reaction Ru(MeCp)2* → Ru(MeCp)* + (MeCp)* on Ru(0001) precovered with 10.1 H per nm², 1.59 nm² cell by harmonic transition-state theory on r²SCAN+rVV10//rev-vdW-DF2 (remark: the same calculation in rev-vdW-DF2 missed its lab check on clean surfaces' barriers; the search may have missed a lower arrangement of the layer; DFT didn't follow the whole path; may be too fast, as any rise to the separated fragments isn't counted) → log10 of the forward rate constant in s⁻¹ (200 °C) -2.4, log10 of the forward rate constant in s⁻¹ (300 °C) 0.2, log10 of the forward rate constant in s⁻¹ (400 °C) 2.1, log10 of the reaction probability per collision from the gas (300 °C, if the layer doesn't block it) -4.5
amorphous In-Ga-Zn oxide (In:Ga:Zn = 5:1:6), Ga atom (neighbours O at 1.82, 1.87 and 1.92 Å; H at 1.62 Å; nearest metal In at 2.96 Å; 1.62 Å from the defect) at an O vacancy holding one H (charge +1; as H on metal; the missing O was bonded to 3 In and 1 Ga; nearest metals Ga at 1.7 Å, In at 2.4 Å, In at 2.4 Å, In at 2.8 Å and Zn at 3.5 Å) by LAK ΔSCF on r²SCAN geometries (remark: not checked against measurements; a learned potential made the glass; without the cell's charged background, about 0.2 eV higher per unit of positive charge) → core-level Ga 2p binding-energy shift (relative to its element's mean in the defect-free film) -0.10 eV